Simulation summary

Crystal	System	Method	Remark	Result
non-crystalline In–Ga–Zn oxide with [In]:[Ga]:[Zn] = 2:1:2	O atom (bonded to 2 Ga and 1 Zn; 3.11 Å from the defect) at an O vacancy (charge 0; the missing O was bonded to 1 In, 1 Ga and 1 Zn; nearest metals Zn at 1.7 Å, In at 1.8 Å, Ga at 2.4 Å, Zn at 2.9 Å and In at 3.2 Å)	r2SCAN meta-GGA	such values missed their lab check; a learned potential made the glass	¹⁷O QCC (C_Q) -4.97 MHz; η_Q 0.75
InP	Si_P center, charge -1, atom: Si with 4 In at 2.53 Å, part of the defect	r²SCAN ΔSCF	such values missed their lab check; one k-point can split like atoms by about 0.3 eV; the frozen core may make Si's shifts 10 to 20% too large	Si 2p binding energy minus that of silicon substituting for indium in charge state +1 -3.42 eV; initial-state component of the Si 2p XPS chemical shift, referenced to silicon substituting for indium in the +1 charge state -3.06 eV; final-state contribution to the Si 2p core-level shift relative to Si on the In site in charge state +1 -0.36 eV
SrTiO3 with the perovskite structure	(001) film clamped to the lattice of SrRuO3, space group Cc	DD-PBE0 on r²SCAN+rVV10 geometries	not checked against measurements; its symmetry isn't settled	calculated VBM–CBM gap 3.46 eV
amorphous Si3N4 with 4.3 NH2 and 4.3 NH per nm²	reaction RuO4 → RuO4* (in which the surface's Si-N bond parts) at a full inhibitor layer of benzenethiol (bound by PhSH + NH2* → C6H5S* + NH3; 3.4 per nm²), less one molecule per cell,, 1.16 nm² cell	rev-vdW-DF2//r²SCAN+rVV10	not checked against measurements; a higher saddle may lie on the way; from a constrained structure, not a true saddle; its edge-sharing tetrahedra may be unusually reactive; one patch of a glass that a learned potential made; the slab has a lower form	E_TS relative to the separated reactants 2.21 eV; reaction barrier from the adsorbed state 2.61 eV; inhibitor-induced shift in transition-state energy (inhibited minus uninhibited surface, each at its best site) 1.88 eV
the reaction Ta(NH)I3* → TaI3* + NH* on N-terminated ε-TaN(10-11)	-	harmonic transition-state theory on RPBE//rev-vdW-DF2	only an estimate, as no saddle converged; a reactant or product has no intact minimum	common logarithm of the rate constant of the back reaction in s⁻¹ per site, at 300 °C and unit coverages 6.2
gas-phase reaction Zr(tBu)Cl3 → ZrHCl3 + Me2C=CH2	-	ωB97M-V//PBE0-D3(BJ)	not checked against measurements	ΔH_298K for the reaction 116.5 kJ mol⁻¹; ΔG (298 K, 1 bar) 67 kJ mol⁻¹; ΔG (500 K, 1 bar) 31 kJ mol⁻¹; ΔG (700 K, 1 bar) -5 kJ mol⁻¹
clean W(110) vs. a-Si3N4, σ(NH2) = 4.3 nm⁻², σ(NH) = 4.3 nm⁻²	initial uptake of bis(cyclopentadienyl)dihydridomolybdenum after the inhibitor aniline (100 Pa; a layer with a one-molecule gap in each cell wherever it stays), precursor at 10 Pa	transition-state theory on r²SCAN+rVV10 (no better than guessing on published processes)	this method missed its lab check on sticking probabilities; first steps on ideal surfaces, not a film's selectivity; one patch of a glass that a learned potential made; the slab has a lower form; this approach missed its lab check on selectivity; uptake on W(110) may be too high	log10 of the ratio of the uptake rate on W(110) to that on Si3N4 at 150 °C 21.8; log10 of the ratio of the uptake rate on W(110) to that on Si3N4 at 250 °C 18.7; log10 of the ratio of the uptake rate on W(110) to that on Si3N4 at 350 °C 16.6
gaseous 1-dimethylamino-2-methyl-2-propanol (Hdmamp)	O atom (bonded to H and C), isolated molecule	PBEsol ΔSCF on r²SCAN+rVV10 geometries	-	E_B(O 1s) (E_vac = 0, calibrated to one experimental line) 537.76 eV; O 1s binding energy shift relative to O bonded to 2 H in gas-phase H2O -2.14 eV